Simulation summary

In2AsP(001) covered by Eu; r2SCAN meta-GGA; interface energy -4.13 J/m²
Te in place of Si at the interface of C54-TiSi2(111) on Si(001), 1.12×10¹⁴ per cm²; r2SCAN meta-GGA (remark: an idealized interface; this method failed its lab check); energy relative to the main interface site (in place of Si, in the interior of C54-TiSi2) 1.27 eV
Ge/InxAl1−xP (x = 0.625) heterojunction, (110) orientation, at the in-plane lattice constant of Ge; HSE06 + spin-orbit coupling (remark: this method failed a lab check: barrier for electrons); electron barrier from the first layer into the second 0.200 eV
Si(001) covered by Ni2Si, with Mg segregation; r2SCAN with HSE06 band edges (remark: this method failed its lab check); electron barrier 0.52 eV; hole barrier 0.60 eV
cubic RbMnF3(111) with a trigonal Mg3Nb6O11(0001) overlayer; r2SCAN+rVV10 with HSE06 band edges; valence offset (film less substrate) 3.69 eV; conduction offset (film less substrate) -0.62 eV
cubic CdO(100) with an orthorhombic Pt2Ge3(001) overlayer; r2SCAN+rVV10; shortest distance across 1.88 Å; interface dipole 1.18 eV
tetragonal ZnSnP2(101) with an orthorhombic PdF4(110) overlayer; r2SCAN+rVV10 with HSE06 band edges; valence offset (film less substrate) -1.93 eV; conduction offset (film less substrate) -0.69 eV
Cu3Au(111) bonded to HfO2(210) (polar orthorhombic hafnia type); r2SCAN+rVV10 with HSE06 band edges; electron barrier 2.81 eV
Hf_Si substitutional defect at the Si(001)-SiO2 interface, graded-interface model, 1.69×10¹⁴ atoms/cm²; HSE06 hybrid DFT (remark: a nearly equal site gives another shift; energies inside the oxide are probably several eV too high; an idealized interface; this method failed its lab check); energy relative to the main interface site (in place of Si, in the interior of Si) 3.74 eV; energy relative to the main interface site (in place of Si, in the interface) 0.00 eV; energy relative to the main interface site (in place of Si, in the interior of SiO2) 0.27 eV
Ga0.9La0.1O1.09N0.27/4H-SiC; r2SCAN with hybrid band edges (remark: a learned potential made the glass); hole barrier 1.62 eV
MoSe2/HfNCl van der Waals heterostructure; HSE06 with r2SCAN's spin-orbit shift; computed lower sheet's gap 3.373 eV; computed upper sheet's gap 1.795 eV
BiOBr on WSi2N4; HSE06 with r2SCAN's spin-orbit shift; computed lower sheet's gap 2.730 eV; computed upper sheet's gap 3.083 eV
Si(001) covered by Nb6C5; r2SCAN with HSE06 band edges (remark: this method failed its lab check); electron barrier 0.35 eV; hole barrier 0.77 eV
β-Ga2O3(100) covered by LaH2; r2SCAN with HSE06 band edges (remark: this method failed its lab check); electron barrier -0.01 eV; hole barrier 4.19 eV
Pt(110)/monolayer BiOI; r2SCAN+rVV10; unrelaxed work of separation 0.903 J/m²; spacing 2.495 Å; work function of the contact 5.507 eV; change of vacuum level on adding the sheet -1.086 eV
Hf0.6Sc0.4O1.8/InP; dielectric-dependent PBE0 (remark: a learned potential made the glass; this method failed its lab check); computed insulator gap 6.074 eV
P-4m2 InGaAs2(001) [zincblende (100)] on I-42d MgGeP2(001); r2SCAN+rVV10 (remark: not checked against measurements); valence offset (film less substrate) 0.67 eV; conduction offset (film less substrate) -0.78 eV
NbCo2Ga on Si(001); r2SCAN with HSE06 band edges (remark: this method failed its lab check); electron barrier 0.45 eV; hole barrier 0.67 eV
MgxZn1−xO (x = 0.25)/CdxZn1−xO (x = 0.0625) heterojunction, (0001) orientation, at the in-plane lattice constant of ZnO; HSE06 + spin-orbit coupling; electron barrier from the first layer into the second -0.502 eV; computed first layer's gap 3.037 eV; computed second layer's gap 2.286 eV
In0.1875Ga0.8125P/Al0.75Ga0.25As on Al0.4375Ga0.5625As(001); HSE06 + spin-orbit coupling; electron barrier from the first layer into the second 0.066 eV; hole barrier from the first layer into the second 0.073 eV; computed first layer's gap 1.831 eV; computed second layer's gap 1.970 eV
I4/mcm Mo5Si3(110) on P-3m1 HfSe2(0001); r2SCAN+rVV10 with HSE06 band edges (remark: this method failed a lab check: a barrier's change between two metals on one substrate); electron barrier 0.18 eV; hole barrier 0.82 eV
tetragonal BaTiO3(100) with a monoclinic As2Te3(100) overlayer; r2SCAN+rVV10; work of separation 0.31 J/m²; shortest distance across 2.86 Å; interface dipole -0.52 eV
ZrO2/W3Lu interface; r2SCAN meta-GGA (remark: a learned potential made the glass; this method failed a lab check: effective work function on HfO₂); effective work function 3.589 eV
Pnma Sn2S3(101) on Fd-3m Si(110); r2SCAN+rVV10; work of separation 0.59 J/m²; shortest distance across 2.35 Å; interface dipole -0.96 eV